Calculated properties

r2SCAN gives Sc₂GaN₃ (P6̄m2) a bulk modulus of 174 GPa.
PET-OMat-S (machine-learned potential) predicts that FePtNi₂ (Pmma) has a bulk modulus of 172 GPa.
SevenNet-l3i5 (machine-learned potential) predicts that HfSi₅N₈ (Pm) has a bulk modulus of 199 GPa.
PBEsol predicts that InBNP (P3m1) has a bulk modulus of 136 GPa.
SevenNet-0 (machine-learned potential) gives AgScF₄ (R3̄m) a bulk modulus of 73 GPa.
r2SCAN predicts that bcc molybdenum has a bulk modulus of 273 GPa. In the lab, it shows a bulk modulus of 272.5 GPa (bcc).
PBEsol gives sodium yttrium tetrafluoride (R3̄m) a bulk modulus of 55 GPa.
MACE-MPA-0 (machine-learned potential) predicts that Sn₃C₂Ge (Imm2) has a bulk modulus of 92 GPa.